First-principles data

[HSE06] SrLaFeSnO6 (space group No. 7): calculated energy band gap = 3.80 eV